Calculated properties

DFT (PBEsol) run on alpha-lithium aluminum hexahydride, +3% uniaxial strain parallel to [0001] finished: harmonic mean of the directional hole effective masses = 0.959 m0, strain-induced change in total energy = 1.068 meV per atom, uniaxial stress σ (positive in tension) = 1.582 GPa
BLYP run on tungsten trioxide (P-421m), +2.4% (001) biaxial strain (remark: doubtful) finished: harmonic mean of the directional hole effective masses = 1.654 m0